Calculated properties

TlLuSe<sub>2</sub> [R-3m, #166], on the lattice of ScTlSe2 by DFT-PBEsol => wavenumber of the lowest-lying optical phonon at the Brillouin zone centre (negative if imaginary) 50.79 cm^-1
CdSrF<sub>4</sub> [R-3m, #166], at 12 GPa by DFT-PBEsol => wavenumber of the lowest-lying optical phonon at the Brillouin zone centre (negative if imaginary) 85.75 cm^-1, mean clamped-ion dielectric constant 2.595, polarization-averaged long-wavelength refractive index 1.611, n<sub>e</sub> − n<sub>o</sub> -0.009
CsCl-type RuTi, -1.6% biaxial strain in the (110) plane by SevenNet-l3i5 (machine-learned potential) => wavenumber of the lowest-lying optical phonon at the Brillouin zone centre (negative if imaginary) 140.4 cm^-1
Ruddlesden-Popper Sr2TiO4 [I4/mmm] by DFT-r2SCAN => wavenumber of the lowest-lying optical phonon at the Brillouin zone centre (negative if imaginary) 118.3 cm^-1
LiNaTe [P4/nmm, #129] by PBE+SOC => wavenumber of the lowest-lying optical phonon at the Brillouin zone centre (negative if imaginary) 68.88 cm^-1
ZrGeTe [P4/nmm, #129] by DFT (LDA) => wavenumber of the lowest-lying optical phonon at the Brillouin zone centre (negative if imaginary) 95.88 cm^-1
hcp yttrium [P6<sub>3</sub>/mmc, #194], +2.4% biaxial strain in the (0001) plane by DFT-r2SCAN => wavenumber of the lowest-lying optical phonon at the Brillouin zone centre (negative if imaginary) 90.24 cm^-1
ZnPbSeTe [R3m, #160] by DFT-PBE => wavenumber of the lowest-lying optical phonon at the Brillouin zone centre (negative if imaginary) 19.78 cm^-1
tetragonal zirconia, -1.2% biaxial strain in the (001) plane by rigid-ion Morse (force field) (remark: doubtful) => wavenumber of the lowest-lying optical phonon at the Brillouin zone centre (negative if imaginary) 460.5 cm^-1
TiGePTe<sub>2</sub>, two-dimensional structure, -1% biaxial strain in its plane by DFT-PBEsol => wavenumber of the lowest-lying optical phonon at the Brillouin zone centre (negative if imaginary) 53.23 cm^-1
ordered InSb<sub>0.5</sub>As<sub>0.5</sub> [P-4m2, #115], +1.5% uniaxial strain along [001] by MACE-MPA-0 (machine-learned potential) => wavenumber of the lowest-lying optical phonon at the Brillouin zone centre (negative if imaginary) 39.59 cm^-1
AlBNAs [P-6m2, #187], on the lattice of AlBNP by DFT (LDA) => wavenumber of the lowest-lying optical phonon at the Brillouin zone centre (negative if imaginary) -179.1 cm^-1
NiHfGe [F-43m, #216], +2% biaxial strain in the (001) plane, other dimensions held by DFT-PBE => wavenumber of the lowest-lying optical phonon at the Brillouin zone centre (negative if imaginary) 172.6 cm^-1
Pb<sub>2</sub>OSe [P-4m2, #115], on the lattice of Pb2OS by DFT (LDA) => wavenumber of the lowest-lying optical phonon at the Brillouin zone centre (negative if imaginary) -140.6 cm^-1
SnZrO<sub>4</sub> [Cmmm, #65] by DFT-PBE => wavenumber of the lowest-lying optical phonon at the Brillouin zone centre (negative if imaginary) 126.2 cm^-1
rutile germanium dioxide, +4.5% shear strain between [100] and [001] by PET-MAD-S 1.6 (machine-learned potential) => wavenumber of the lowest-lying optical phonon at the Brillouin zone centre (negative if imaginary) 164.3 cm^-1